Computed values

According to PBEsol ΔSCF on r2SCAN+rVV10 geometries, a surface In atom (bonded to 3 As, and to O of the adsorbate; 0.2 Å below the adsorbate-free surface's top heavy atom) beside the adsorbed product of the step H2O → OH* + H* (H2O dissociates at a bond to H) on clean InAs(110) (at a coverage of 0.64/nm²) (remark: its lab check passed, but had no case like this; the product may have lower forms) has a core-level In 3d5/2 binding-energy shift (relative to the substrate's own line) of -0.23 eV.
At the HSE06 ΔSCF on r2SCAN+rVV10 geometries level, an In atom (in C6H15InN; bonded to 2 C, and to 2 O of the surface) of the adsorbed product of the step O-H* + InMe2(dmp) → O-InMe(dmp)* + CH4 (dmp = 3-dimethylaminopropyl) on hydroxylated (0001) surface of wurtzite ZnO with 5.6 bridging OH groups per nm² (at a coverage of 0.92/nm²) (remark: not checked against measurements; the slab has an unscreened polarization field; the product may have lower forms) shows a core-level In 3d5/2 binding-energy shift (relative to In bonded to 3 C and N in gaseous InMe2(dmp)) of -1.78 eV.
At the r2SCAN ΔSCF on r2SCAN+rVV10 geometries level, an In atom (bonded to 3 C, and to O of the surface) of intact adsorbed InMe3 on hydroxylated (001) face of anatase-phase TiO2 bearing 4.7 terminal OH groups per square nanometer (at a coverage of 0.78/nm²) (remark: not checked against measurements; the real surface's full reconstruction is left out) shows a core-level In 3d5/2 binding-energy shift (relative to In bonded to 3 C in gaseous InMe3) of -1.40 eV, an initial-state part of the In 3d5/2 shift (relative to In bonded to 3 C in gaseous InMe3) of -0.22 eV and a final-state (screening) part of the In 3d5/2 shift (relative to In bonded to 3 C in gaseous InMe3) of -1.18 eV.
According to PBEsol ΔSCF on r2SCAN+rVV10 geometries, a surface In atom (bonded to 5 O; 1.5 Å below the adsorbate-free surface's top heavy atom) beside the adsorbed product of the step O-InMe2* + H2O → O-InMe(OH)* + CH4 (earlier: InMe3 binds at O-H and loses Me as CH4) on In2O3(111) (bixbyite, hydroxylated, bridging OH: 3.4 nm⁻²) (at a coverage of 0.56/nm²) (remark: its lab check passed, but had no case like this; the product may have lower forms) has a core-level In 3d5/2 binding-energy shift (relative to the substrate's own line) of 0.49 eV.
According to HSE06 ΔSCF on r2SCAN+rVV10 geometries, an In atom (bonded to 3 N, and to O of the surface) of intact adsorbed In(NMe2)3 on amorphous InGaZnO4 with 6.9 OH per nm² (coverage 0.86 per nm²) (remark: not checked against measurements; one small patch, and a learned potential made the glass; the surface is metastable, as it has a lower form) has a core-level In 3d5/2 binding-energy shift (relative to In bonded to 3 N in gaseous In(NMe2)3) of 0.06 eV.
According to r2SCAN ΔSCF on r2SCAN+rVV10 geometries, an In atom (in C2H6In; bonded to 2 C, and to 2 S of the surface) of the adsorbed product of the step S-H* + InMe3 → S-InMe2* + CH4 on Ge(100)-(2×1), with one SH and one H on each dimer, and every SH on the same side of the row (coverage 0.78 per nm²) (remark: not checked against measurements; the product may have lower forms) has a core-level In 3d5/2 binding-energy shift (relative to In bonded to 3 C in gaseous InMe3) of -1.17 eV, an initial-state part of the In 3d5/2 shift (relative to In bonded to 3 C in gaseous InMe3) of 0.67 eV and a final-state (screening) part of the In 3d5/2 shift (relative to In bonded to 3 C in gaseous InMe3) of -1.84 eV.
According to HSE06 ΔSCF on r2SCAN+rVV10 geometries, an In atom (bonded to 2 C, and to F of the surface) of intact adsorbed InMe3 on AlN(0001) with 3/4 ML of F (1 ML = one per top-layer Al atom) (at a coverage of 1.00/nm²) (remark: not checked against measurements; the slab has an unscreened polarization field; partly dissociated, with a bond stretched by over 18%; at best metastable, as a reacted form is lower; a bond of the surface opens) has a core-level In 3d5/2 binding-energy shift (relative to In bonded to 3 C in gaseous InMe3) of 1.79 eV.